formula, space group, functional, B_0 [GPa]
tetragonal spinel CoMn2O4, -, r2SCAN+U+rVV10, 161
Pd5InAs, P4/mmm, GGA-PBEsol, 173
Sc2GaTe, P63/mmc, r²SCAN, 70
SrBi2Te4, R-3m, r2SCAN+rVV10, 30
Sc2NiGe, P21/m, r2SCAN+rVV10, 101
Ca23PdHf4O32, Cmmm, r²SCAN, 110
La4As3Se, I4/mmm, r2SCAN+rVV10, 74
Ca4ZnO5, I4, r²SCAN, 117
MnP-type PdSi, -, GGA-PBEsol, 171
K2PdF4, C2/m, r2SCAN+rVV10, 35
CdBeTe2, I-42d, r2SCAN+rVV10, 51
Mg8V5O16, C2/m, r2SCAN+U, 150
MgCd2Se3, Cmc21, r²SCAN, 51
Mg3MoO6, R-3, r2SCAN+rVV10, 150
RbBa2Cr2F11, I4/mmm, r2SCAN+U, 42
WSi35C36, P3m1, r²SCAN, 225
Ti3WC4, R-3m, r²SCAN, 293
Ni7RhSi16, Fm-3m, r²SCAN, 164
Y4TlS2, Cmcm, r2SCAN+rVV10, 79
GdScGe2O7, C2, r²SCAN, 131
Ba4NiRe2O12, R3m, r²SCAN, 93
Ba3Cd2In3, Cmcm, r2SCAN+rVV10, 31
DyBiBr6, C2, r2SCAN+rVV10, 12
TlGaTe2, I4/mcm, r2SCAN+rVV10, 29
LuTi7V16O32, I-42m, r2SCAN+U, 179
Li4Ni3Mn3W2O16, Cm, r2SCAN+U, 132
SrTiSi2O7, P21/c, r2SCAN+rVV10, 125
B2 VMn, -, r²SCAN, 91
Ni5SiB, P4/mmm, r²SCAN, 243
BaZrF6, Cmme, r²SCAN, 64
Sr4CuGa3, Pmm2, r²SCAN, 31
Ta2VOs, Fm-3m, r²SCAN, 251